Computed values

r²SCAN gives an O vacancy near the interface of amorphous Al2O3 on amorphous In3GaZn2O8 (6.7 Å into the amorphous In3GaZn2O8 from interface 2, total charge 0, reaction: the O vacancy + H2 → 2 H on its cations) (remark: one path at one site in one model; an end point may not be fully relaxed; more than one step, with one saddle converged; not checked against measurements) an E<sub>a</sub>,rev of 0.74 eV.
r2SCAN with semicore states predicts that a Zn atom (bonded to 4 O at 1.92 to 2.22 Å) in a-InGaZnO<sub>4</sub> at a low density of 5.24 g/cm³ (non-defective cell, melt-quench realization 2) (remark: such values missed their lab check; a learned potential made the glass; the sign means little, as η is near 1) has a ⁶⁷Zn quadrupolar coupling constant C_Q of 28.7 MHz.
ωB97M-V/C-PCM//B3LYP-D4 gives the aqueous cleavage of the Si-Si bond of SiH-Si across the dimer of a nine-atom cage cut from Si(100) and capped with H (a cluster model of silicon) by F⁻ (3 further explicit waters, etchant at 1 mol/L, associative path) (remark: this method missed its lab check; no saddle was found, so a constrained structure stands in for it) a relative Gibbs energy of TS2 (Si-Si cleavage, 25 °C, separated reactants = 0) of 56.2 kJ mol⁻¹ and a TS3 free energy referenced to the free reactants (Si-O bond making, 25 °C) of 66.2 kJ mol⁻¹.
r2SCAN+rVV10 with PBEsol's Born charges and ε∞ gives a periodic (001) heterostructure of rutile-structured TiO<sub>2</sub> and ZrO<sub>2</sub> (alternating 2 and 2 cation planes, relaxed to zero stress, space group I-4, ideal rutile axes with a ≤ b, single-domain response at constant strain and 0 K) (remark: this method missed its lab check; undoped rutile TiO2 comes out much too soft) a ⟨ε<sub>s</sub>⟩ of 76.3, a zero-frequency relative permittivity along the layer normal of 61.3, an a-axis static dielectric constant of 83.7, a static dielectric constant along b of 83.7 and a static dielectric tensor component ε<sub>cc</sub> of 61.3.
r2SCAN ΔSCF on r2SCAN+rVV10 geometries gives an F atom (in F3Si; bonded to Si, and to Al of the surface) of reacted SiF4 (split into F3Si (on Al and N) and F (on Al)) on bare AlN(10-10) (coverage 1.08 per nm²) (remark: its lab check passed, but had no case like this; other products may be lower) a F 1s binding energy (referenced to the vacuum level of the adsorbate-free surface, calibrated to one measured line) of 692.97 eV.
RPBE//rev-vdW-DF2 gives CHCHCH(O)CHCCC adsorbed on Ru(10-11) (remark: the same calculation in rev-vdW-DF2 missed its lab check) a formation energy (gas-phase references: CH<sub>4</sub>, H<sub>2</sub>O, H<sub>2</sub>) of 10.00 eV.
r2SCAN+rVV10 with its own Born charges and ε∞ gives rutile TiO2 ((111) film strained 25% of the way to the lattice of WO2, space group C2/c, the ideal rutile cell's axes a ≤ b, single domain at 0 K and fixed strain) (remark: this method missed its lab check; undoped rutile TiO2 comes out much too soft) an a-axis static dielectric constant of 153, a static dielectric constant along b of 153 and a static dielectric tensor component ε<sub>cc</sub> of 308.
optB88-vdW//rev-vdW-DF2 predicts that the titanium adatom on γ-phase TiAl(110) with Al as the outermost layer (remark: the same calculation in rev-vdW-DF2 missed its lab check) has a formation energy, Ti(s) reference of 0.57 eV.
scalar-relativistic ωB97M-V predicts that an isolated neutral Rb–Xe atom pair (lowest-energy state found, with respect to the isolated atoms) (remark: not checked against measurements) has a pair interaction energy at an interatomic distance of 2.2 Å of 6.828 eV, a pair interaction energy at an interatomic distance of 2.4 Å of 3.744 eV, a pair interaction energy at an interatomic distance of 2.6 Å of 2.027 eV, a pair interaction energy at an interatomic distance of 2.8 Å of 1.086 eV, a pair interaction energy at an interatomic distance of 3 Å of 0.579 eV and a pair interaction energy at an interatomic distance of 3.25 Å of 0.267 eV.
r2SCAN+rVV10 predicts that HfO<sub>2</sub> in the tetragonal P42/nmc structure with Al replacing 6.25% of the cations, charge-balanced by vacancies on 1.56% of the O sites (ε<sub>xx</sub> = ε<sub>yy</sub> = 0% referred to the polar phase's (001) plane, this phase's own lowest-energy orientation, one SQS realization, Hf<sub>30</sub>Al<sub>2</sub>O<sub>63</sub>) (remark: not checked against measurements; the tetragonal cell is distorted, and is tetragonal only on average) has a mean electronic dielectric constant of 4.61.
RPBE//rev-vdW-DF2 predicts that a (100) slab of Ni<sub>2</sub>Si (dinickel silicide) in Pnma, no. 62 (outer planes as cut: Ni/Ni/Ni/Si at depths of 0.0/0.4/1.1/1.3 Å, axes: 5.0 × 3.7 × 7.0 Å) (remark: not checked against measurements) has a γ<sub>surf</sub> (at mid-range chemical potentials) of 1.75 J/m^2.
PBEsol on r2SCAN geometries gives the ISF on (111) in a chemically disordered fcc Au<sub>0.917</sub>In<sub>0.083</sub> alloy (segregation not included) (remark: the same calculation in r2SCAN missed its lab check) a stacking fault energy (SFE) of -13.8 mJ/m².
ωB97M-V//r2SCAN+rVV10 gives the reaction Hf* + 4 F* + CO(g) → Hf vacancy + HfF4(CO)(g) at a top Hf atom (originally bonded to already come out onto the surface, 6.3 Å from its site, and has 6 F) on fluorinated monoclinic HfO2(-111), with 18.3 F per nm² (in a rebuilt form of the surface, 1.31 nm² cell) (remark: not checked against measurements; the surface has many rebuilt forms, and lower ones may exist; the surface is metastable, as it has a lower form) an overall ΔE per removed atom of 2.63 eV.
r2SCAN+rVV10 predicts that w-AlN:Sc with Sc at 50% of cation sites, located in every other (0001) cation plane (single-domain configuration, supercell of Al<sub>24</sub>Sc<sub>24</sub>N<sub>48</sub>, σ<sub>ij</sub> = 0 for all components) has an elastic constant C33 without internal-strain relaxation of 321 GPa.
optB88-vdW//rev-vdW-DF2 predicts that the elementary step CH<sub>3</sub>NH* → CH<sub>3</sub>* + NH* on CoSi(100) with mixed Co/Si termination (remark: not checked against measurements) has a ΔE of reaction with adsorbates at infinite separation of 0.15 eV.
RPBE + Boltzmann transport with electron-phonon scattering gives Ta<sub>2</sub>N (tantalum heminitride) in P-3m1, no. 164 (remark: the same calculation in r2SCAN missed its lab check) an a-axis phonon-limited resistivity at 295 K of 21.0 μΩ-cm, a ρ<sub>ph</sub> along the c axis at 295 K of 12.6 μΩ-cm, a phonon-limited electrical resistivity at 295 K from the direction-averaged conductivity of 17.2 μΩ-cm and an EMFP at 295 K (ρλ product / phonon-limited resistivity) of 5.90 nm.
GGA-PBEsol predicts that Nb_5 cluster on monolayer WSe<sub>2</sub> (unreacted on the surface) (remark: the same calculation in r2SCAN+rVV10 missed its lab check; the program warned about an electronic state) has an energy of the heaped or upright form less the flat-lying form of -1.87 eV.
LAK on r2SCAN geometries gives a Zn atom (bonded to 4 O; 3.90 Å from the defect) at interstitial H (charge -1; as H on metal; nearest metals Zn at 1.7 Å, Zn at 1.7 Å, In at 2.7 Å, In at 3.0 Å and Zn at 3.0 Å) in amorphous InZnO_x (In/Zn = 1/5) (remark: such values missed their lab check; a learned potential made the glass; usually not the lowest form at this charge; the sign means little, as η is near 1) a ⁶⁷Zn quadrupolar coupling constant C_Q of 13.7 MHz.
ωB97M-V//ωB97X-D3(BJ) gives the Ag(C<sub>2</sub>H<sub>4</sub>) + Cl⁺ + 2e⁻ channel in the electron ionization of gas-phase AgCl(C<sub>2</sub>H<sub>4</sub>) (remark: not checked against measurements) a thermodynamic threshold energy at 0 K of 17.28 eV.
ωB97M-V/SMD//B3LYP-D4 predicts that Si-Sn bond breaking by HF(aq) in SiGeSn modeled as a SiH<sub>3</sub>-SnH<sub>3</sub> cluster (3 additional explicit H₂O, etchant at 1 mol L⁻¹, associative reaction path) (remark: this method missed its lab check; no saddle was found, so a constrained structure stands in for it) has an electronic energy of the second transition state (Si–Sn bond breaking) with respect to the isolated reactants of 42.2 kJ mol⁻¹.
rev-vdW-DF2 gives an ordered monolayer of the thiol C12H26S (R-SH → RS* + ½ H2, R = dodecyl) on bare Ag(111) surface (5.56 molecules per square nanometre, with 2 in the computational cell) (remark: this kind of calculation missed its lab check; without the metal adatoms that real thiolates bind) a ML thickness (top atom of uncoated substrate to top atom of film, leaving out H) of 16.8 Å.
RPBE gives interstitial boron at the coincidence boundary between RuAl(110) and the N-terminated TiN(111) surface (one solute per 1.64 nm² of interface, lattice-matched at 13:21 surface cells with a 11.3° twist, mismatch strain of 1.7% and -1.2% taken up by TiN) (remark: the same calculation in r2SCAN missed its lab check; an idealized interface, with no sites tried inside the TiN) a free-surface minus interface segregation energy per solute atom (Rice-Wang, negative = embrittling), with the solute on the TiN fracture surface of -1.67 eV.
r2SCAN+rVV10 with PBEsol's Born charges and ε∞ predicts that perovskite SrSnO3 ((001) film at +2% biaxial strain, space group Pnma, pseudocubic axes a ≤ b, single domain at 0 K and fixed strain) (remark: not checked against measurements) has a cross-plane relative permittivity ε<sub>r</sub> from the D–E chord between ±1 MV/cm of 15.7, a change in out-of-plane polarization from 0 to 1 MV/cm of 1.31 μC/cm² and a capacitive energy density at 1 MV/cm (E ⊥ film plane) of 0.66 J/cm³.
ωB97M-V//r2SCAN+rVV10 gives the ligand transfer F* + Hacac → acac* + HF, which hands acac to a top Mg atom (originally bonded to 5 F) on MgF<sub>2</sub> surface with (110) orientation (cell area 1.58 nm²) (remark: not checked against measurements) an E<sub>ads</sub> before reaction (negative = bound) of -1.88 eV, an energy of the adsorbed products relative to the separated reactants, before desorption of 0.15 eV and an energy of the separated products relative to the separated reactants, in the most stable surface configuration found of -0.45 eV.
r2SCAN with HSE06 band edges gives a nitrogen substitutional on oxygen (N<sub>O</sub>) in tetragonal perovskite barium metatitanate (at the 2c position, 2 × Ti at ⟨d⟩ = 1.99 Å) (remark: the perfect host is probably unstable at 0 K; a further charge may be stable; this method missed its lab check) a maximum stable charge state of 5 e and a lowest stable charge state of -1 e.
harmonic transition-state theory on r2SCAN+rVV10//rev-vdW-DF2 predicts that the reaction Al(Me-amd)Cl2* → Al(Me-amd)Cl* + Cl* on Al-terminated RuAl(100) (Me-amd: N,N'-dimethylacetamidinate) (remark: the same calculation in rev-vdW-DF2 missed its lab check on barriers) has a base-10 logarithm of the forward reaction rate constant in s⁻¹ at 200 °C of 4.9, a base-10 logarithm of the forward reaction rate constant in s⁻¹ at 300 °C of 6.3, a base-10 logarithm of the forward reaction rate constant in s⁻¹ at 400 °C of 7.3, a common logarithm of the rate constant of the back reaction in s⁻¹ per site, at 300 °C and unit coverages of 13.1 and a common logarithm of the reaction probability per molecule striking the surface from the gas at 300 °C of 0.0.
PBEsol on r2SCAN geometries gives diffusion of interstitial lithium in TaSi<sub>2</sub> (tantalum disilicide) in P6<sub>2</sub>22, no. 180 (remark: not checked against measurements) an E<sub>m</sub> along [100] of 1.36 eV, a barrier to long-range 3D migration of 1.66 eV and a solution energy at the highest saddle point, relative to bulk Li of 4.03 eV.
PBEsol ΔSCF on r2SCAN+rVV10 geometries gives a Si atom (in a molecule with no bond to the surface; bonded to N and 3 C) of intact adsorbed SiMe3(NEt2) on α-cristobalite SiO2(101) with 4.9 single silanols per nm² (coverage 0.61 per nm²) (remark: its lab check passed, but had no case like this) a Si 2p3/2 binding energy (referenced to the vacuum level of the adsorbate-free surface, calibrated to one measured line) of 105.91 eV and a Si 2p3/2 BE shift from the substrate signal of -2.49 eV.
PBE0-D3(BJ) gives the gas-phase reaction CuCp(PMe3) → CuCp + PMe3 a d<sub>reactant</sub>(Cu-P), leaving ligand of 2.111 Å, a total Mayer-Wiberg bond order to the leaving ligand of 0.62, a relaxed force constant of the breaking bond of 190 N/m, a Σq_Bader over the atoms of the leaving ligand, reactant state of 0.22 e and a D<sub>e</sub> to unrelaxed fragments of 234 kJ mol⁻¹.
r2SCAN+rVV10 gives the reaction Si-H + HCl → Si-Cl + H2 of one molecule with one Si-H bond in amorphous hydrogenated silicon carbonitride (a-SiCN:H) containing 39 at.% hydrogen (Si<sub>36</sub>N<sub>22</sub>C<sub>28</sub>H<sub>54</sub> model) (attack at Si with 1 H, 2 N and 1 C nearest neighbors, breaking a typical 1.49 Å bond to H, itself attached to 1 Si) (remark: the glass is a bond-switching model) a ZPE correction to the energy of the unreacted molecule next to the bond (relative to the free gas and bare glass) of 0.06 eV, a ΔE<sub>ZPE</sub> at the TS (vs. free gas + empty glass) of -0.02 eV and a ZPE correction to the reaction energy (relative to the free gas and the empty glass, by-product removed to the gas phase) of -0.10 eV.
rev-vdW-DF2//r2SCAN+rVV10 predicts that AlCl3* on rutile TiO2(110) fluorinated with 5.2 on-top and 5.2 bridging F per nm² (coverage 0.87 per nm², intact) (remark: not checked against measurements; the gap nearly closes, so it's sensitive to the cell and method; depends on the slab's thickness; the surface is metastable, as it has a lower form) has an adsorption energy with respect to 1/2 Al<sub>2</sub>Cl<sub>6</sub>(g) of -0.27 eV.
B2GP-PLYP-D3(BJ)//ωB97X-D3(BJ) gives the removal of one hydrogen atom from an isolated OCH<sub>2</sub>CF<sub>3</sub> molecule to leave CF<sub>3</sub>CHO (parent molecule: 2,2,2-trifluoroethoxyl radical) (remark: not checked against measurements) a bond dissociation energy (BDE) at 0 K of 0.96 eV.